Simulation summary

[GGA-PBEsol] amorphous SiO2 with 4.1 OH per nm², band of the Si-O stretch of OH bonded to Si (mixed with the motion of the slab's own bonds; the higher in wavenumber of 2 such; one mode per cell) at the reacting site before the step O-H* + Si(nPr)Cl3 → O-Si(nPr)Cl2* + HCl, 1.5 nm² cell (remark: one small patch, and a learned potential made the glass): mean bond distance of the stretching bonds = 1.629 angstrom
[GGA-PBEsol] pristine Si(001)(2×1), band of the Si-H stretch of SiH bonded to three Si (one mode per cell) at the reacting site after the step SiH3Cl(g) → SiH2Cl* + H* (at the two atoms of one dimer (bare Si and bare Si)), cell area 2.4 nm² (remark: the product may have lower forms): mean bond distance of the stretching bonds = 1.507 angstrom